near-interface V_Al, SiO2 on the polar faces of Al0.25Ga0.75N, 1.4 Å into the Al0.25Ga0.75N from interface 2 (N-face (000-1) Al0.25Ga0.75N against SiO2), site bonded to 4 N by HISS (remark: one site in one model; shallow levels aren't counted; the defect moves or rebonds away from this site; includes a wider rearrangement of the stack) => stable charge with the Fermi level at the VBM of Al0.25Ga0.75N 4 e, stable charge with the Fermi level at the CBM of Al0.25Ga0.75N -3 e